{"formula": "amorphous GaZnO_x (Ga/Zn = 5/1)", "case": "O atom (bonded to 3 Ga; 2.83 Å from the defect) at an O vacancy holding two H (charge +2; as one H on metal and a hydroxyl; the missing O was bonded to 3 Ga; nearest metals Ga at 1.8 Å, Ga at 1.8 Å, Ga at 2.5 Å, Ga at 3.3 Å and Ga at 3.4 Å)", "xc": "r2SCAN meta-GGA", "remark": "not checked against measurements; a learned potential made the glass; without the cell's charged background, about 0.2 eV higher per unit of positive charge; with the core hole its sign may differ", "initial-state chemical shift of the O 1s binding energy from its mean in the defect-free film [eV]": 1.06, "initial-state oxygen 1s core-electron binding energy minus that of the same atom without the defect [eV]": 0.22}
{"formula": "layered hexagonal GaN alloyed with Dy (4.17% of the cation sublattice), flat layers imposed", "case": "unstressed, disorder represented by a single Ga46Dy2N48 quasirandom cell", "xc": "HSE06 on r2SCAN+rVV10 geometries", "remark": "this method missed its lab check; 4f levels left out", "calculated VBM–CBM gap (counting any defect levels) [eV]": 2.6}